Relaxed structures from a DFT study of a Ge vacancy near the interface of pseudomorphic Ge on Si(001)

They can include metastable forms and reference structures, such as a clean host or a free molecule. Learned potentials proposed many of the starting structures, and made any amorphous part.

A periodic cell (Ge119Si120, charge -2), relaxed in HSE06:
239
Lattice="12.174 0 0 0 12.174 0 0 0 33.8162" pbc="T T T"
Ge 7.912 0.61 0.703
Ge 11.565 1.826 0.703
Ge 3.042 3.045 0.702
Ge 6.695 4.263 0.703
Ge 10.347 5.479 0.703
Ge 1.825 6.696 0.702
Ge 5.478 7.914 0.702
Ge 9.13 9.13 0.703
Ge 0.608 10.347 0.703
Ge 4.261 11.565 0.702
Ge 0 0 2.171
Ge 3.652 1.218 2.17
Ge 7.303 2.436 2.171
Ge 10.956 3.653 2.171
Ge 2.434 4.87 2.173
Ge 6.087 6.089 2.172
Ge 9.739 7.305 2.174
Ge 1.216 8.521 2.172
Ge 4.869 9.739 2.172
Ge 8.521 10.957 2.171
Ge 1.827 0.609 3.634
Ge 5.476 1.827 3.634
Ge 9.129 3.045 3.634
Ge 0.607 4.262 3.635
Ge 4.261 5.481 3.635
Ge 7.913 6.696 3.638
Ge 11.564 7.914 3.638
Ge 3.042 9.129 3.635
Ge 6.696 10.348 3.635
Ge 10.348 11.565 3.635
Ge 6.085 0.001 5.099
Ge 9.738 1.218 5.099
Ge 1.218 2.436 5.099
Ge 4.87 3.655 5.1
Ge 8.521 4.869 5.104
Ge 12.172 6.087 5.103
Ge 3.652 7.305 5.103
Ge 7.305 8.524 5.103
Ge 10.956 9.741 5.104
Ge 2.433 10.955 5.1
Ge 7.912 0.609 6.562
Ge 11.565 1.827 6.562
Ge 3.042 3.049 6.563
Ge 6.695 4.259 6.569
Ge 10.346 5.478 6.571
Ge 1.824 6.696 6.567
Ge 5.479 7.914 6.567
Ge 9.131 9.132 6.571
Ge 0.608 10.351 6.569
Ge 4.26 11.561 6.563
Ge 0.001 0.008 8.034
Ge 3.651 1.218 8.021
Ge 7.302 2.429 8.034
Ge 10.958 3.649 8.034
Ge 2.433 4.872 8.036
Ge 6.085 6.086 8.033
Ge 9.739 7.305 8.038
Ge 1.218 8.524 8.033
Ge 4.87 9.739 8.036
Ge 8.52 10.961 8.034
Ge 1.828 0.63 9.493
Ge 5.475 1.807 9.493
Ge 9.13 3.04 9.498
Ge 0.605 4.268 9.503
Ge 4.259 5.483 9.499
Ge 7.91 6.696 9.502
Ge 11.567 7.914 9.502
Ge 3.044 9.127 9.499
Ge 6.698 10.343 9.503
Ge 10.347 11.571 9.498
Ge 4.873 3.639 10.943
Ge 2.43 10.971 10.943
Ge 9.738 1.218 10.973
Ge 1.236 2.455 10.977
Ge 8.521 4.866 10.962
Ge 0.011 6.096 10.977
Ge 3.652 7.305 10.974
Ge 7.292 8.515 10.977
Ge 10.956 9.744 10.962
Ge 6.068 12.155 10.976
Ge 7.905 0.593 12.431
Ge 11.572 1.843 12.431
Ge 3.062 3.088 12.445
Ge 6.688 4.257 12.412
Ge 10.344 5.49 12.429
Ge 9.133 9.121 12.429
Ge 0.615 10.353 12.412
Ge 4.241 11.523 12.444
Ge 1.829 6.707 12.455
Ge 5.474 7.904 12.455
Ge 12.168 0 13.88
Ge 3.651 1.218 13.866
Ge 7.309 2.436 13.88
Ge 11.002 3.686 13.9
Ge 2.591 4.947 13.947
Ge 5.995 6.024 13.903
Ge 9.739 7.305 13.915
Ge 1.309 8.586 13.903
Ge 4.712 9.665 13.946
Ge 8.475 10.924 13.9
Ge 1.835 0.585 15.343
Ge 5.467 1.851 15.343
Ge 9.151 3.065 15.333
Ge 0.703 4.311 15.329
Ge 7.855 6.686 15.317
Ge 11.623 7.923 15.317
Ge 6.6 10.299 15.328
Ge 10.326 11.545 15.332
Ge 4.207 5.894 15.594
Ge 3.098 8.716 15.593
Ge 4.886 3.771 16.709
Ge 2.417 10.839 16.708
Ge 9.738 1.218 16.786
Ge 1.261 2.453 16.785
Ge 8.604 4.917 16.797
Ge 0.308 6.201 16.81
Ge 6.994 8.408 16.809
Ge 10.872 9.692 16.796
Ge 6.042 12.157 16.785
Si 2.349 6.92 18.129
Si 4.95 7.688 18.126
Si 7.89 0.597 18.173
Si 11.586 1.839 18.173
Si 3.11 3.082 18.175
Si 6.724 4.269 18.173
Si 10.513 5.542 18.152
Si 8.963 9.067 18.151
Si 0.578 10.34 18.173
Si 4.193 11.527 18.174
Si 3.651 1.218 19.514
Si 7.311 2.437 19.522
Si 10.991 3.68 19.514
Si 2.501 4.946 19.492
Si 6.037 6.084 19.514
Si 9.738 7.305 19.511
Si 1.264 8.525 19.515
Si 4.8 9.662 19.49
Si 8.485 10.929 19.514
Si 12.165 12.172 19.522
Si 0.654 4.301 20.848
Si 6.647 10.308 20.846
Si 1.824 0.618 20.88
Si 5.479 1.817 20.88
Si 9.146 3.054 20.865
Si 4.282 5.441 20.931
Si 7.894 6.692 20.851
Si 11.581 7.917 20.852
Si 3.02 9.168 20.931
Si 10.33 11.555 20.865
Si 9.738 1.217 22.224
Si 1.226 2.459 22.221
Si 8.51 4.87 22.223
Si 0 6.096 22.225
Si 3.651 7.305 22.242
Si 7.302 8.514 22.225
Si 10.966 9.739 22.224
Si 6.076 12.15 22.22
Si 4.877 3.622 22.274
Si 2.426 10.987 22.274
Si 7.907 0.601 23.578
Si 11.569 1.834 23.578
Si 3.039 3.034 23.613
Si 6.704 4.251 23.608
Si 10.343 5.48 23.58
Si 1.823 6.699 23.597
Si 5.479 7.91 23.597
Si 9.133 9.129 23.58
Si 0.598 10.358 23.608
Si 4.264 11.575 23.613
Si 10.952 3.654 24.944
Si 9.738 7.305 24.946
Si 8.524 10.955 24.944
Si 12.168 0.013 24.957
Si 3.651 1.218 24.976
Si 7.308 2.422 24.956
Si 2.43 4.871 24.957
Si 6.088 6.084 24.957
Si 1.214 8.525 24.957
Si 4.872 9.738 24.957
Si 1.821 0.606 26.323
Si 5.481 1.829 26.323
Si 9.133 3.038 26.312
Si 0.603 4.26 26.312
Si 4.259 5.478 26.315
Si 7.915 6.696 26.312
Si 11.562 7.913 26.312
Si 3.043 9.131 26.315
Si 6.7 10.349 26.312
Si 10.343 11.571 26.312
Si 6.089 -0.001 27.676
Si 9.738 1.218 27.679
Si 1.214 2.436 27.676
Si 4.87 3.655 27.679
Si 8.522 4.868 27.671
Si 12.17 6.086 27.673
Si 3.651 7.305 27.675
Si 7.306 8.523 27.673
Si 10.955 9.741 27.671
Si 2.433 10.954 27.679
Si 7.912 0.61 29.038
Si 11.565 1.825 29.038
Si 3.042 3.044 29.035
Si 6.697 4.264 29.035
Si 10.346 5.477 29.033
Si 1.824 6.695 29.033
Si 5.479 7.915 29.033
Si 9.131 9.132 29.034
Si 0.606 10.345 29.035
Si 4.261 11.565 29.035
Si 3.651 1.218 30.394
Si 7.303 2.437 30.396
Si 10.955 3.652 30.395
Si 2.433 4.87 30.395
Si 6.087 6.09 30.395
Si 9.738 7.305 30.393
Si 1.215 8.52 30.394
Si 4.87 9.739 30.395
Si 8.522 10.957 30.395
Si 0 12.173 30.396
Si 1.826 0.608 31.756
Si 5.477 1.828 31.756
Si 9.129 3.045 31.756
Si 0.607 4.261 31.755
Si 4.26 5.48 31.754
Si 7.913 6.698 31.755
Si 11.564 7.912 31.755
Si 3.042 9.13 31.754
Si 6.695 10.349 31.755
Si 10.347 11.565 31.757
Si 6.086 0.001 33.11
Si 9.738 1.218 33.111
Si 1.217 2.435 33.111
Si 4.868 3.654 33.111
Si 8.521 4.871 33.111
Si 12.173 6.087 33.111
Si 3.651 7.305 33.111
Si 7.304 8.523 33.111
Si 10.956 9.738 33.111
Si 2.435 10.956 33.111

A periodic cell (Ge239Si240), relaxed in HSE06:
479
Lattice="12.174 12.174 0 -12.174 12.174 0 0 0 33.8162" pbc="T T T"
Ge -0.609 1.826 0.701
Ge 3.042 3.043 0.702
Ge -1.828 5.48 0.7
Ge 1.825 6.696 0.701
Ge -6.698 7.914 0.703
Ge 5.478 7.914 0.701
Ge -3.045 9.131 0.702
Ge 9.13 9.129 0.7
Ge 0.608 10.348 0.701
Ge -7.916 11.565 0.701
Ge 4.261 11.567 0.702
Ge -4.262 12.783 0.701
Ge 7.912 12.784 0.701
Ge -0.609 14.001 0.701
Ge 3.045 15.219 0.701
Ge -5.479 16.435 0.701
Ge 6.694 16.437 0.701
Ge -1.825 17.652 0.702
Ge 1.827 18.869 0.703
Ge 0.609 22.521 0.701
Ge 0.001 -0.001 2.166
Ge -1.219 3.654 2.164
Ge 2.434 4.87 2.167
Ge -6.089 6.088 2.168
Ge 6.087 6.088 2.167
Ge -2.438 7.305 2.167
Ge 1.216 8.522 2.167
Ge -7.308 9.74 2.168
Ge 4.869 9.74 2.167
Ge -3.655 10.957 2.167
Ge 8.522 10.956 2.164
Ge -0.001 12.175 2.166
Ge -8.523 13.39 2.167
Ge 3.652 13.394 2.167
Ge -4.87 14.608 2.166
Ge 7.302 14.61 2.166
Ge -1.216 15.826 2.167
Ge 2.437 17.044 2.168
Ge -2.433 19.479 2.167
Ge 1.218 20.695 2.168
Ge -3.045 3.046 3.624
Ge 0.606 4.26 3.626
Ge 4.261 5.478 3.626
Ge -4.264 6.696 3.629
Ge -0.612 7.913 3.627
Ge 3.042 9.131 3.626
Ge -5.483 10.349 3.627
Ge 6.697 10.35 3.626
Ge -1.827 11.566 3.625
Ge 10.348 11.563 3.624
Ge -10.348 12.78 3.629
Ge 1.824 12.786 3.627
Ge -6.695 13.997 3.627
Ge 5.477 14.004 3.629
Ge -3.044 15.217 3.625
Ge 0.612 16.434 3.627
Ge 4.261 17.654 3.631
Ge -4.259 18.871 3.627
Ge -0.607 20.087 3.629
Ge 3.042 21.303 3.631
Ge 1.215 2.433 5.087
Ge -3.658 4.869 5.09
Ge -0.006 6.085 5.087
Ge 3.652 7.305 5.087
Ge -4.878 8.523 5.089
Ge 7.309 8.525 5.087
Ge -1.222 9.74 5.087
Ge -9.74 10.954 5.094
Ge 2.432 10.96 5.086
Ge -6.088 12.174 5.094
Ge 6.088 12.177 5.087
Ge -2.435 13.392 5.087
Ge 9.738 13.392 5.081
Ge 1.217 14.61 5.094
Ge -7.303 15.824 5.086
Ge 4.869 15.829 5.094
Ge -3.649 17.043 5.087
Ge 0.007 18.26 5.089
Ge 3.651 19.479 5.096
Ge -1.213 21.915 5.09
Ge -0.612 1.819 6.546
Ge 3.043 3.041 6.546
Ge 1.821 6.695 6.545
Ge 5.482 7.914 6.545
Ge -3.052 9.134 6.547
Ge 0.604 10.352 6.547
Ge 4.26 11.569 6.546
Ge 7.915 12.79 6.546
Ge -5.475 16.432 6.547
Ge -1.819 17.649 6.547
Ge -1.832 5.475 6.551
Ge -6.698 7.912 6.561
Ge 9.135 9.134 6.551
Ge -7.913 11.56 6.557
Ge -4.257 12.78 6.553
Ge -0.614 14.004 6.553
Ge 3.042 15.223 6.557
Ge 6.693 16.435 6.561
Ge 1.827 18.871 6.561
Ge 0.61 22.523 6.561
Ge 0 0.004 8.021
Ge -1.231 3.639 8.006
Ge 2.431 4.867 8.003
Ge -2.45 7.306 8.004
Ge 1.213 8.524 8.003
Ge -7.301 9.738 8.027
Ge 4.872 9.742 8.003
Ge -3.65 10.956 8.021
Ge 8.534 10.97 8.006
Ge -0.008 12.176 8.013
Ge -8.527 13.389 8.012
Ge 3.656 13.394 8.012
Ge -4.863 14.608 8.013
Ge 7.303 14.606 8.021
Ge -1.221 15.828 8.021
Ge 2.43 17.045 8.027
Ge -6.084 18.259 8.003
Ge 6.082 18.26 8.026
Ge -2.421 19.477 8.004
Ge 1.221 20.698 8.026
Ge 0.598 4.249 9.455
Ge 4.258 5.484 9.459
Ge -4.263 6.696 9.485
Ge -0.625 7.922 9.454
Ge -9.128 9.134 9.493
Ge 3.045 9.126 9.459
Ge -5.472 10.346 9.49
Ge 6.705 10.361 9.455
Ge -1.825 11.564 9.488
Ge 10.35 11.572 9.489
Ge -10.349 12.792 9.486
Ge 1.822 12.792 9.464
Ge -6.693 13.992 9.464
Ge 5.478 13.991 9.486
Ge -3.046 15.219 9.489
Ge 9.127 15.211 9.489
Ge 0.601 16.438 9.49
Ge 4.257 17.65 9.493
Ge -4.246 18.861 9.454
Ge -0.608 20.087 9.485
Ge 1.212 2.449 10.946
Ge -3.655 4.868 10.947
Ge -0.035 6.079 10.887
Ge 3.652 7.305 10.925
Ge 7.338 8.531 10.887
Ge -1.209 9.732 10.946
Ge 2.436 10.96 10.911
Ge -6.087 12.179 10.945
Ge 6.091 12.161 10.946
Ge 1.216 14.605 10.945
Ge -7.307 15.823 10.911
Ge -3.662 17.051 10.946
Ge -1.216 21.915 10.947
Ge -4.858 8.522 10.958
Ge -9.74 10.967 10.951
Ge -2.435 13.392 10.952
Ge 9.739 13.392 10.965
Ge 4.869 15.816 10.951
Ge -0.013 18.262 10.958
Ge 3.651 19.479 10.957
Ge 1.781 6.682 12.332
Ge 5.522 7.927 12.332
Ge -0.605 1.841 12.425
Ge 3.054 3.067 12.391
Ge -1.824 5.484 12.402
Ge -6.692 7.923 12.417
Ge -3.027 9.134 12.424
Ge 9.127 9.125 12.402
Ge 0.637 10.341 12.391
Ge 4.249 11.543 12.39
Ge -7.914 11.587 12.413
Ge -4.271 12.798 12.414
Ge 7.908 12.768 12.425
Ge -0.6 13.986 12.414
Ge 3.043 15.196 12.413
Ge -5.508 16.442 12.391
Ge 6.695 16.434 12.411
Ge -1.844 17.649 12.424
Ge 1.821 18.861 12.417
Ge 0.608 22.523 12.411
Ge 2.458 4.921 13.833
Ge 6.035 6.112 13.832
Ge 1.268 8.498 13.832
Ge 4.845 9.688 13.833
Ge -1.188 3.685 13.887
Ge -6.071 6.094 13.875
Ge -2.393 7.308 13.886
Ge -7.315 9.756 13.873
Ge 8.491 10.924 13.887
Ge -3.653 10.971 13.873
Ge 0.019 12.146 13.869
Ge 12.161 12.171 13.876
Ge -8.536 13.425 13.87
Ge 3.665 13.359 13.87
Ge -4.89 14.638 13.869
Ge 7.316 14.613 13.876
Ge -1.218 15.812 13.873
Ge 2.444 17.027 13.873
Ge -2.478 19.475 13.886
Ge 1.2 20.689 13.875
Ge -3.024 3.065 15.33
Ge 0.664 4.314 15.334
Ge 4.096 5.971 15.304
Ge -4.242 6.734 15.33
Ge -0.532 7.912 15.333
Ge 3.207 8.639 15.304
Ge 6.639 10.295 15.333
Ge -5.506 10.43 15.329
Ge 10.327 11.544 15.33
Ge -1.816 11.559 15.331
Ge 1.895 12.594 15.329
Ge -10.361 12.799 15.331
Ge 5.49 13.985 15.331
Ge -6.766 14.189 15.329
Ge -3.055 15.224 15.331
Ge 0.635 16.354 15.329
Ge 4.274 17.65 15.329
Ge -4.339 18.872 15.333
Ge -0.629 20.049 15.33
Ge 3.029 21.308 15.329
Ge 1.224 2.464 16.792
Ge -3.537 4.93 16.795
Ge 0.327 6.2 16.835
Ge 6.976 8.409 16.835
Ge -4.876 8.578 16.785
Ge -1.19 9.73 16.79
Ge 2.539 10.655 16.756
Ge -9.792 10.953 16.789
Ge 6.08 12.145 16.792
Ge -6.147 12.293 16.78
Ge -2.435 13.392 16.787
Ge 9.738 13.392 16.79
Ge 1.276 14.491 16.78
Ge 4.921 15.831 16.788
Ge -7.41 16.129 16.756
Ge -3.681 17.053 16.79
Ge 0.005 18.206 16.785
Ge 3.652 19.479 16.788
Ge -1.334 21.854 16.795
Si -0.604 1.836 18.187
Si 3.043 3.112 18.193
Si -1.64 5.547 18.177
Si -6.694 7.928 18.186
Si -3.03 9.144 18.187
Si 8.943 9.062 18.177
Si 0.655 10.299 18.193
Si 4.26 11.498 18.193
Si -7.95 11.587 18.184
Si -4.281 12.805 18.185
Si 7.907 12.773 18.187
Si -0.59 13.979 18.185
Si 3.079 15.196 18.184
Si -5.526 16.484 18.193
Si 6.77 16.46 18.183
Si -1.841 17.64 18.187
Si 1.823 18.856 18.186
Si 0.533 22.497 18.183
Si 2.327 6.865 18.252
Si 4.976 7.744 18.252
Si -1.187 3.676 19.536
Si -6.068 6.096 19.532
Si -2.397 7.316 19.535
Si -7.312 9.756 19.531
Si 8.49 10.933 19.536
Si -3.657 10.97 19.532
Si 0.028 12.151 19.528
Si 12.158 12.172 19.535
Si -8.526 13.427 19.528
Si 3.655 13.356 19.528
Si -4.899 14.633 19.528
Si 7.319 14.612 19.535
Si -1.214 15.814 19.532
Si 2.441 17.027 19.531
Si -2.474 19.467 19.535
Si 1.197 20.687 19.532
Si 2.478 4.916 19.584
Si 6.022 6.094 19.584
Si 1.281 8.515 19.584
Si 4.825 9.693 19.584
Si -3.027 3.056 20.886
Si 0.623 4.29 20.905
Si -4.236 6.696 20.886
Si -0.58 7.906 20.905
Si -5.479 10.349 20.892
Si 6.68 10.319 20.905
Si -1.816 11.562 20.883
Si 10.33 11.554 20.886
Si -10.355 12.796 20.883
Si 1.83 12.784 20.905
Si -6.701 14 20.905
Si 5.484 13.988 20.882
Si -3.055 15.221 20.883
Si 0.608 16.434 20.892
Si 4.271 17.648 20.884
Si -4.291 18.878 20.905
Si -0.635 20.087 20.886
Si 3.033 21.309 20.884
Si 4.272 5.437 20.991
Si 3.03 9.172 20.991
Si 1.223 2.445 22.25
Si -4.86 8.521 22.243
Si -1.204 9.742 22.249
Si -9.741 10.966 22.242
Si 6.08 12.165 22.249
Si -2.435 13.392 22.239
Si 9.738 13.392 22.241
Si 4.87 15.818 22.242
Si -3.667 17.042 22.249
Si -0.011 18.263 22.243
Si 3.652 19.479 22.238
Si -3.647 4.87 22.252
Si 0 6.09 22.278
Si 3.652 7.305 22.293
Si 7.303 8.519 22.278
Si 2.425 10.994 22.315
Si -6.086 12.171 22.254
Si 1.215 14.613 22.254
Si -7.296 15.79 22.315
Si -1.224 21.913 22.252
Si -0.609 1.828 23.602
Si -1.83 5.477 23.622
Si 1.823 6.696 23.639
Si -6.693 7.91 23.598
Si 5.48 7.913 23.639
Si -3.036 9.13 23.605
Si 9.133 9.133 23.622
Si 0.595 10.36 23.639
Si -7.915 11.563 23.608
Si 4.269 11.583 23.639
Si -4.256 12.78 23.608
Si 7.911 12.782 23.602
Si -0.615 14.004 23.608
Si -9.14 15.201 23.639
Si 3.045 15.221 23.608
Si -5.465 16.423 23.639
Si 6.695 16.431 23.602
Si -1.835 17.654 23.605
Si 1.822 18.873 23.598
Si 0.608 22.526 23.602
Si 0 0.003 24.964
Si -1.219 3.647 24.971
Si 2.432 4.864 24.986
Si -2.437 7.307 24.972
Si 1.212 8.527 24.986
Si -7.303 9.735 24.961
Si 4.871 9.746 24.986
Si -3.648 10.954 24.966
Si 8.522 10.962 24.97
Si -0.013 12.187 24.983
Si -8.525 13.376 24.984
Si 3.654 13.407 24.984
Si -4.858 14.597 24.983
Si 7.303 14.607 24.964
Si -1.223 15.829 24.966
Si 2.432 17.049 24.961
Si -6.083 18.256 24.986
Si 6.085 18.259 24.96
Si -2.434 19.477 24.972
Si 1.218 20.699 24.96
Si 0.603 4.256 26.335
Si 4.261 5.475 26.338
Si -4.266 6.696 26.324
Si -0.614 7.914 26.336
Si -9.13 9.129 26.321
Si 3.042 9.135 26.338
Si -5.478 10.346 26.321
Si 6.699 10.354 26.335
Si -1.834 11.569 26.337
Si 10.349 11.569 26.325
Si -10.353 12.774 26.335
Si 1.823 12.789 26.332
Si -6.694 13.995 26.332
Si 5.482 14.009 26.335
Si -3.037 15.215 26.337
Si 9.128 15.215 26.325
Si 0.607 16.438 26.321
Si 4.259 17.655 26.321
Si -4.257 18.87 26.336
Si -0.605 20.088 26.324
Si 1.215 2.43 27.69
Si -3.654 4.87 27.681
Si -0.004 6.085 27.69
Si 3.651 7.305 27.69
Si -4.872 8.521 27.682
Si 7.307 8.524 27.69
Si -1.221 9.741 27.691
Si -9.741 10.949 27.687
Si 2.432 10.962 27.69
Si -6.086 12.169 27.686
Si 6.088 12.179 27.69
Si -2.435 13.392 27.697
Si 9.738 13.392 27.686
Si 1.215 14.615 27.686
Si -7.303 15.821 27.69
Si 4.87 15.834 27.687
Si -3.65 17.042 27.691
Si 0.001 18.262 27.682
Si 3.651 19.479 27.681
Si -1.217 21.914 27.681
Si -0.611 1.825 29.046
Si 3.043 3.041 29.045
Si -1.83 5.478 29.044
Si 1.824 6.695 29.045
Si -6.698 7.914 29.041
Si 5.479 7.914 29.045
Si -3.048 9.131 29.044
Si 9.133 9.132 29.044
Si 0.607 10.35 29.047
Si -7.914 11.562 29.042
Si 4.26 11.569 29.045
Si -4.264 12.782 29.048
Si 7.914 12.784 29.046
Si -0.607 14.001 29.048
Si 3.043 15.221 29.042
Si -5.478 16.434 29.046
Si 6.696 16.439 29.044
Si -1.823 17.653 29.044
Si 1.827 18.87 29.041
Si 0.607 22.518 29.044
Si -1.219 3.652 30.402
Si 2.434 4.869 30.402
Si -6.087 6.09 30.401
Si 6.087 6.087 30.402
Si -2.438 7.305 30.401
Si 1.216 8.522 30.402
Si -7.306 9.738 30.401
Si 4.869 9.741 30.402
Si -3.654 10.956 30.403
Si 8.522 10.957 30.402
Si 0.001 12.175 30.405
Si 12.173 12.172 30.401
Si -8.522 13.389 30.401
Si 3.652 13.395 30.401
Si -4.872 14.609 30.405
Si 7.304 14.612 30.401
Si -1.217 15.828 30.403
Si 2.435 17.045 30.401
Si -2.433 19.479 30.401
Si 1.216 20.693 30.401
Si -3.045 3.045 31.761
Si 0.607 4.261 31.76
Si 4.26 5.478 31.76
Si -4.263 6.698 31.761
Si -0.611 7.914 31.759
Si -9.132 9.13 31.759
Si 3.043 9.131 31.76
Si -5.481 10.348 31.76
Si 6.696 10.348 31.76
Si -1.827 11.566 31.761
Si 10.348 11.565 31.761
Si -10.349 12.782 31.759
Si 1.827 12.784 31.761
Si -6.698 14 31.761
Si 5.478 14.002 31.759
Si -3.044 15.218 31.76
Si 0.61 16.436 31.76
Si 4.261 17.654 31.759
Si -4.26 18.87 31.759
Si -0.608 20.086 31.761
Si 1.216 2.434 33.112
Si -3.654 4.871 33.112
Si -0.001 6.088 33.112
Si 3.652 7.305 33.113
Si -4.871 8.523 33.114
Si 7.304 8.521 33.112
Si -1.219 9.739 33.113
Si -9.741 10.956 33.111
Si 2.435 10.957 33.113
Si -6.089 12.174 33.113
Si 6.087 12.175 33.112
Si -2.435 13.392 33.113
Si 9.739 13.392 33.112
Si 1.218 14.61 33.113
Si -7.306 15.826 33.113
Si 4.87 15.828 33.111
Si -3.652 17.044 33.113
Si 0.001 18.261 33.114
Si 3.652 19.479 33.112
Si -1.217 21.912 33.112
